Within vdW-DF-cx, Ir2Sb2SeS in P21, monoclinic (remark: doubtful: it includes the strain energy of another functional's geometry) is found to have a formation enthalpy of -0.49 eV atom⁻¹.